Computed values

* a-SiO2 with 4.1 OH/nm², etch step (*O)3Si(OH) + HCl(g) + H2O(g) → (*O)3SiCl + H2O(g) + H2O(g) (HCl replacing OH, with H2O as the proton's relay), at a site where one Si atom starts bonded to O at 1.59, O at 1.61, O at 1.64, O at 1.65 Å, 1.45 nm² cell: RPBE//r²SCAN+rVV10 (remark: not checked against measurements; a proton is already shared or passed in the adsorbed state; one patch of a glass that a learned potential made; one site of one small amorphous model; the surface is metastable, as it has a lower form) total binding energy of the two co-adsorbed molecules before reaction (negative if bound) -0.52 eV
* clean (0001) face of Al2O3 in the alpha phase, O atom (in C11H10Co2O5; bonded to C; one of 5 alike) of the adsorbed product of the step CCTBA → CO* + C11H10Co2O5* (CCTBA dissociates at its Co-C bond), coverage 0.73 per nm²: r²SCAN on r²SCAN+rVV10 geometries (remark: the product may have lower forms) initial-state Bader charge of O (no core hole) -1.14 e, initial-state ΔBE(O 1s) range across like atoms (max − min) 0.32 eV
* 4H-SiC in P63mc, F on C's site next to a vacancy of C, on the quasi-cubic site of C and the quasi-cubic site of C, net spin 1 μB at charge +2 and 0 μB at charge +1, in a metastable form at charge +1: DD-r²SCAN (remark: such values missed their lab check) spectral width of the emission at T = 0 K (e⁻ capture, initial q = +2) 0.42 eV, PL FWHM (0 K, hole capture, initial charge +1) 0.39 eV
* aqueous [Hf(C5HF6O2)(OH)3(H2O)], distorted octahedral, singlet, ligand bound by 2 carbonyl O; ligand, in any protonation state: hexafluoroacetylacetonate: B3LYP-D4/C-PCM with no outer waters shortest bond length from Hf to the ligand's carbonyl O 2.218 Å, longest bond length from Hf to the ligand's carbonyl O 2.254 Å, shortest hafnium–hydroxide bond length 1.993 Å, Hf–OH bond length (max) 2.003 Å, Hf–O distance to the aqua ligand 2.336 Å
* RhCl(CO)2* + B* → Rh(CO)2* + BCl* on Rh(100): harmonic transition-state theory on optB88-vdW//rev-vdW-DF2 (remark: the same calculation in rev-vdW-DF2 missed its lab check on barriers) log10 of the forward rate constant in s⁻¹ at 200 °C, per site at unit coverages 5.1, log10 of the forward rate constant in s⁻¹ at 300 °C, per site at unit coverages 6.5, log10 of the forward rate constant in s⁻¹ at 400 °C, per site at unit coverages 7.4, common logarithm of the rate constant of the back reaction in s⁻¹ per site, at 300 °C and unit coverages 7.5
* β-Ga2O3, Ca at the Ga position paired with Al at the Ga position, charge +1, spin 1, on the Ga site with 6 O at a mean 2.00 Å and the Ga site with 6 O at a mean 2.00 Å, about C1 symmetry, nucleus: O with 1 Ga at 1.92 Å, 1 Al at 1.96 Å and 1 Ca at 2.31 Å, 3.71 Å from the atom with the most spin: DD-PBE0 on HSE06 geometries ¹⁷O hyperfine coupling (Axx + Ayy + Azz)/3 -26.3 MHz, axial component of the ¹⁷O hyperfine tensor, (A∥ − A_iso)/2 -63.1 MHz, nuclear quadrupole coupling constant of ¹⁷O -14.1 MHz, integrated spin magnetization in the atom's Voronoi volume 0.844 electrons
* substitutional Zn on the Zr site in amorphous Zr41Si11N48, mean over sites: r2SCAN (remark: not checked against measurements; a learned potential made the glass; other atoms move most in some hops; some hops don't start from their lowest state; only 2 sites gave a value; sites were chosen for an easy hop of the host's atom) Em into a neighbouring V_Zr 0.49 eV
* wurtzite AlN, missing Al atom paired with Zr at the Al position, charge 0, spin 1, about Cs symmetry, nucleus: Zr with 5 N at 1.95 to 2.57 Å, part of the defect, 4.27 Å from the atom with the most spin: PBEsol on HSE06 geometries (remark: the isotropic part is numerically unsure by about 3 MHz; the isotropic part lacks core polarization) a_iso(⁹¹Zr) 1.18 MHz